Computed values

According to ωB97M-V without VV10//ωB97X-D3(BJ), gaseous WHCl5 (name: pentachlorohydridotungsten) (remark: not checked against measurements) has a static electronic polarizability (αxx + αyy + αzz)/3 of 18.2 Å³.

At the r2SCAN+rVV10 level, single-layer In2Se3 (α-In2Se3 prototype) (at -1% biaxial strain, uniform polarization reversal at fixed lattice, starting with the fourfold metal below and sixfold above, s is the path length over all atoms) (remark: not checked against measurements) shows an energy relative to the start at s = 1.9 Å of 8.3 meV per 5-atom cell, an energy relative to the start at s = 2.21 Å of -8.2 meV per 5-atom cell and an energy relative to the start at s = 2.53 Å of -13.8 meV per 5-atom cell.

At the optB88-vdW//rev-vdW-DF2 level, the reaction Mo(N(CH3)2)4(NH2)* → Mo(N(CH3)2)4(NH)* + H* on Mo/N-terminated β-Mo2N(001) (remark: the same calculation in rev-vdW-DF2 missed its lab check) shows an energy barrier for the surface reaction from the adsorbed initial state of 1.17 eV.

At the HSE06 on r2SCAN+rVV10 geometries level, scandium-doped ZrO2, antipolar orthorhombic phase (Pbca), 6.25% of cation sites doped, 1.56% of oxygen sites vacant as compensation (clamped to the polar phase's (001) plane at -1% biaxial strain, in its own lowest orientation, one quasi-random Zr30Sc2O63 cell) (remark: not checked against measurements) shows a total energy relative to the ferroelectric orthorhombic (Pca2_1) film of -9.4 meV per formula unit.

According to r2SCAN + T-matrix and Boltzmann transport, interstitial iron in beta-silicon nitride in P63/m, hexagonal (charge +1, 3 unpaired electrons, no free-carrier scattering, 1e20 defects/cm³, averaged over directions) (remark: this method missed its lab check on dopants that give free carriers; the defect's scattering is probably a little low; leaves out scattering by the defect's spin or reorientation; this method makes the pure crystal's conductivity far too high; a defect's relative effect may be much too large) has a κL reduction at room temperature of 29 %.

At the DD-PBE0 + transition-state theory with r2SCAN prefactors level, interstitial H in amorphous InGaZnO4 of low density (5.53 g/cm³) (168-atom sample no. 8) (remark: a learned potential made the glass; the activation energy is too high, to judge by measurements) shows a log10 of the defect diffusion coefficient in cm²/s at 100 °C, with the Fermi level at the CBM and trapping at charge -1 of -23.4, a log10 of the defect diffusion coefficient in cm²/s at 200 °C, with the Fermi level at the CBM and trapping at charge -1 of -18.6, a log10 of the defect diffusion coefficient in cm²/s at 300 °C, with the Fermi level at the CBM and trapping at charge -1 of -15.4 and a log10 of the defect diffusion coefficient in cm²/s at 400 °C, with the Fermi level at the CBM and trapping at charge -1 of -13.2.

At the PBEsol ΔSCF on r2SCAN+rVV10 geometries level, a Si atom (in Cl5Si2; bonded to 3 Cl and Si) of the adsorbed product of the step Si-H* + Si2Cl6 → Si-Si(SiCl3)Cl2* + HCl (SiCl3 = trichlorosilyl) on hydrogen-passivated Si(100)-2×1 surface with a single H on every dimer atom (coverage 0.85 per nm²) (remark: not checked against measurements; the product may have lower forms) shows a Si 2p3/2 binding energy shift relative to Si bonded to 3 Cl and Si in gas-phase Si2Cl6 of -1.78 eV.

According to HSE06-D3//r2SCAN+rVV10, aniline adsorbed on amorphous HfO2 with 6.7 F per nm² (coverage 0.84 per nm², intact) (remark: not checked against measurements; one small patch, and a learned potential made the glass; the surface is metastable, as it has a lower form) has an E_ads (negative for stable adsorption) of -1.67 eV.